Calculated properties

Task: estimate the DFT-HSE06 result for monoclinic MgNa₂Se₄U (P2/m).
Answer: calculated minimum direct energy gap 2.36 eV